Computed values

MgZnPtO$_{4}$(001) slab (space group Imma), Zn-terminated, with 2 O beneath, from the bulk band edges by r2SCAN meta-GGA -> ionization energy 4.77 eV
Ge(SO$_{3}$)$_{2}$(10$\bar{1}$) slab (space group P2$_{1}$/c), O-terminated, with O beneath, from the bulk band edges by HSE06 hybrid DFT -> ionization energy 9.56 eV
CsSbClF$_{3}$(112) slab (space group I$\bar{4}$2m), terminated by half a plane of Cl, with 2 Cs beneath, from the bulk band edges by HSE06 hybrid DFT -> ionization energy 6.49 eV
LaY$_{2}$TaO$_{7}$(011) slab (space group Cmcm), O-terminated, with 2 O beneath, from the bulk band edges by HSE06 hybrid DFT -> ionization energy 7.04 eV
sodium orthothioborate (Na$_{3}$BS$_{3}$) (space group C2/c), (001) surface plane, terminated by half a plane of Na, with BS$_{3}$ beneath, from the bulk band edges by r2SCAN meta-GGA -> ionization energy 3.98 eV
TlHgAsS3 (space group Cmce), (111) surface, ending in S over TlS, from the bulk band edges by r²SCAN+rVV10 -> ionization energy 5.53 eV
diyttrium trisulfate (Y$_{2}$(SO$_{4}$)$_{3}$) (space group R$\bar{3}$c), (0001) surface plane, Y-terminated, with 3 O beneath, from the bulk band edges by HSE06 hybrid DFT -> ionization energy 8.39 eV
Li2FeSiO4 (space group Pmn21), (010) surface, ending in 2 Li over 2 O, from the bulk band edges by HSE06 hybrid DFT -> ionization energy 4.61 eV
LiNbO2 (space group P63/mmc), (0001) surface, ending in half a plane of Li over O, from the bulk band edges by HSE06 hybrid DFT (remark: The ionisation energy lies outside the usual range, so it may be wrong) -> ionization energy 1.43 eV
double perovskite Sr$_{2}$CaTeO$_{6}$(010) slab, O-terminated, with O and SrO beneath, from the bulk band edges by HSE06 hybrid DFT -> ionization energy 7.22 eV
Ba$_{2}$CaCoV$_{2}$F$_{14}$(100) slab (space group C2/c), terminated by half a plane of F, with Ba beneath, from the bulk band edges by r²SCAN+U -> ionization energy 4.89 eV
double perovskite barium gadolinium niobate(110) slab (space group I4/m), O-terminated, with GdNbO$_{2}$ beneath, from the bulk band edges by r2SCAN meta-GGA -> ionization energy 5.51 eV
Ag$_{2}$MgGeS$_{4}$(010) slab (space group Pmn2$_{1}$), Ag$_{2}$S$_{2}$-terminated, with GeS beneath, from the bulk band edges by HSE06 hybrid DFT -> ionization energy 6.20 eV
ordered InAs$_{0.25}$P$_{0.75}$(100) slab (space group Amm2), In$_{2}$AsP-terminated, with In$_{2}$P$_{2}$ beneath, from the bulk band edges by HSE06 hybrid DFT -> ionization energy 5.44 eV
Ba$_{2}$Ag$_{2}$NiO$_{2}$Se$_{2}$(001) slab (space group I4/mmm), terminated by half a plane of Ag, with Se beneath, from the bulk band edges by HSE06 hybrid DFT -> ionization energy 5.60 eV
Ag$_{3}$SbO$_{4}$(100) slab (space group P4$_{1}$22), Ag-terminated, with 2 O beneath, from the bulk band edges by r2SCAN meta-GGA -> ionization energy 5.63 eV
Ag(AsF$_{6}$)F(011) slab (space group Pnma), F-terminated, with F beneath, from the bulk band edges by r2SCAN meta-GGA -> ionization energy 9.75 eV
NaY(PO$_{4}$)F(110) slab (space group C2/m), F-terminated, with O beneath, from the bulk band edges by HSE06 hybrid DFT -> ionization energy 7.94 eV
mercuric tungstate (HgWO$_{4}$) (space group C2/c), (001) surface plane, terminated by half a plane of Hg, with 2 O beneath, from the bulk band edges by HSE06 hybrid DFT -> ionization energy 8.01 eV
Ti2Pd2InBi (space group I-42d), (211) surface, ending in half a plane of TiIn over Pd, TiBi and Pd, from the bulk band edges by r2SCAN meta-GGA -> ionization energy 4.31 eV
ordered Cd$_{0.5}$Zn$_{0.5}$S(010) slab (space group Cm), CdZnS$_{2}$-terminated, with CdZnS$_{2}$ beneath, from the bulk band edges by r2SCAN meta-GGA -> ionization energy 6.23 eV
SrCuPS$_{4}$(112) slab (space group I$\bar{4}$), S-terminated, with 2 S beneath, from the bulk band edges by r²SCAN+rVV10 -> ionization energy 5.21 eV
copper magnesium tin sulfide (Cu$_{2}$MgSnS$_{4}$) (space group I$\bar{4}$2m), (001) surface plane, terminated by half a plane of Cu, with 2 S beneath, from the bulk band edges by r2SCAN meta-GGA -> ionization energy 5.03 eV
α-cristobalite germanium(IV) oxide(001) slab, O-terminated, with Ge beneath, from the bulk band edges by r2SCAN meta-GGA -> ionization energy 9.80 eV